{"formula": "In-Ga-Zn oxide (amorphous, 5:1:3 metal atomic ratio)", "case": "H atom (neighbours In at 1.84 Å (which has 4 O), In at 1.89 Å (5 O); nearest O at 2.56 and 2.75 Å) at an O vacancy with one H 2.5 Å away (charge -1; as H on metal; the missing O was bonded to 2 In, 1 Ga and 1 Zn; the metals nearest to the vacant site are In at 1.8 Å, In at 1.9 Å, In at 2.7 Å, In at 3.3 Å and Ga at 3.6 Å)", "xc": "LAK on r2SCAN geometries", "remark": "such values missed their lab check, which had only other elements; a learned potential made the glass; it may ionize in a larger cell; metals trap two of the electrons, and in HSE06 such forms are almost never as stable as charge +1", "nuclear quadrupole coupling constant C_Q of ²H [MHz]": 0.079, "EFG tensor asymmetry": 0.09}
{"formula": "amorphous oxide of Ga and Zn in the atomic ratio 1:2", "case": "H atom (neighbours Zn at 1.60 Å (which has 3 O), Zn at 1.78 Å (2 O); nearest O at 2.85 and 2.91 Å) at an O vacancy holding two H (charge 0; as two H on metals; the missing O was bonded to 4 Zn; nearest metals Zn at 1.6 Å, Zn at 1.8 Å, Zn at 2.3 Å, Zn at 2.6 Å and Zn at 3.4 Å)", "xc": "DFT-r2SCAN", "remark": "such values missed their lab check, which had only other elements; a learned potential made the glass", "nuclear quadrupole coupling constant C_Q of ²H [MHz]": 0.063, "EFG tensor asymmetry": 0.36}
{"formula": "In-Ga-Zn oxide (amorphous, 3:2:1 metal atomic ratio)", "case": "H atom (of a hydroxyl; nearest O at 0.972 and 2.48 Å; its O has Ga at 2.04 Å (which has 5 O), In at 2.22 Å (6 O), In at 2.41 Å (6 O)) at interstitial H (charge +1; as a hydroxyl; nearest metals Ga at 2.5 Å, In at 2.6 Å, In at 2.8 Å, In at 3.1 Å and In at 3.3 Å)", "xc": "DFT-r2SCAN", "remark": "such values missed their lab check, which had only other elements; a learned potential made the glass", "nuclear quadrupole coupling constant C_Q of ²H [MHz]": 0.280, "EFG tensor asymmetry": 0.04}
{"formula": "Ga2O3 with an amorphous structure", "case": "H atom (neighbours Ga at 1.60 Å (which has 3 O); nearest O at 2.56 and 2.64 Å) at an O vacancy holding two H (charge +2; as one H on metal and a hydroxyl; the missing O was bonded to 3 Ga; nearest metals Ga at 1.9 Å, Ga at 2.3 Å, Ga at 2.5 Å, Ga at 2.7 Å and Ga at 2.9 Å)", "xc": "HSE06 on r2SCAN geometries", "remark": "such values missed their lab check, which had only other elements; a learned potential made the glass", "nuclear quadrupole coupling constant C_Q of ²H [MHz]": 0.066, "EFG tensor asymmetry": 0.05}
{"formula": "In-Ga-Zn oxide (amorphous, 3:1:1 metal atomic ratio)", "case": "H atom (of a hydroxyl; nearest O at 0.979 and 1.78 Å; its O has In at 2.17 Å (which has 6 O), In at 2.18 Å (6 O)) at interstitial H (charge -1; as a hydroxyl; nearest metals Ga at 2.6 Å, Ga at 2.7 Å, In at 2.7 Å, In at 2.8 Å and In at 3.2 Å)", "xc": "DFT-r2SCAN", "remark": "such values missed their lab check, which had only other elements; a learned potential made the glass; metals trap two of the electrons, and in HSE06 such forms are almost never as stable as charge +1", "nuclear quadrupole coupling constant C_Q of ²H [MHz]": 0.246, "EFG tensor asymmetry": 0.04}
{"formula": "amorphous In-Ga-Zn oxide (In:Ga:Zn = 5:1:6)", "case": "H atom (neighbours Zn at 1.64 Å (which has 3 O), In at 2.02 Å (4 O); nearest O at 2.71 and 2.77 Å) at interstitial H (charge -1; as H on metal; nearest metals Zn at 1.6 Å, In at 2.0 Å, In at 3.3 Å, In at 3.3 Å and Zn at 3.4 Å)", "xc": "LAK on r2SCAN geometries", "remark": "such values missed their lab check, which had only other elements; a learned potential made the glass; usually not the lowest form at this charge", "nuclear quadrupole coupling constant C_Q of ²H [MHz]": 0.046, "EFG tensor asymmetry": 0.61}
{"formula": "amorphous Ga-Zn oxide (Ga:Zn = 1:1)", "case": "H atom (of a hydroxyl; nearest O at 0.967 and 2.62 Å; its O has Ga at 2.05 Å (which has 3 O), Zn at 2.08 Å (4 O), Ga at 2.15 Å (5 O)) at interstitial H (charge -1; as a hydroxyl; nearest metals Ga at 2.5 Å, Ga at 2.6 Å, Zn at 2.6 Å, Zn at 2.9 Å and Zn at 3.4 Å)", "xc": "HSE06 on r2SCAN geometries", "remark": "such values missed their lab check, which had only other elements; a learned potential made the glass; metals trap two of the electrons; includes a lasting rearrangement of the glass", "nuclear quadrupole coupling constant C_Q of ²H [MHz]": 0.299, "EFG tensor asymmetry": 0.03}
{"formula": "In2O3 with an amorphous structure", "case": "H atom (neighbours In at 1.99 Å (which has 4 O), In at 2.02 Å (5 O), In at 2.17 Å (5 O); nearest O at 2.43 and 2.66 Å; H at 2.12 Å) at an O vacancy holding two H (charge 0; as two H on metals; the missing O was bonded to 4 In; nearest metals In at 2.0 Å, In at 2.2 Å, In at 2.3 Å, In at 2.4 Å and In at 3.3 Å)", "xc": "HSE06 on r2SCAN geometries", "remark": "such values missed their lab check, which had only other elements; a learned potential made the glass", "nuclear quadrupole coupling constant C_Q of ²H [MHz]": -0.020, "EFG tensor asymmetry": 0.89}